Simulation summary

Compound, Space group, Case, Method, Refractive index n at 589 nm with electron-hole interaction, experimental value
CaS2, I4/mcm, -, HSE06+BSE, 2.595, -
ordered Al0.125Ga0.875N, P3m1, -, G0W0+BSE, 2.335, -
Al2O3, R3m, "biaxial ε∥ = +1.5%, (0001) plane", HSE06+BSE, 1.851, "unstrained Al2O3 (phase not stated): refractive index 1.768 (single crystal, at 589.3 nm, 300 K)"
SrCaSF2, P4/mmm, "superlattice, 2/2 stacking", HSE06+BSE, 2.122, -
ZnCN2, R-3m, "biaxial ε∥ = -1.6%, (11-20) plane", HSE06+BSE, 2.254, -
NaSrAlH6, F-43m, [001]–[110] shear strain: +4.5%, HSE06+BSE, 2.161, -
ordered Ga0.5Al0.5N, I-42d, -, HSE06+BSE, 2.329, -
NaAlSe2, I-42d, -, G0W0+BSE, 2.241, -